Ta2BC (Cmcm), (111) surface / r²SCAN / E_surf: 2.27 J/m2
La2FeVO6 (P-1) / r²SCAN+U / average volume per atom: 12.2 A^3/atom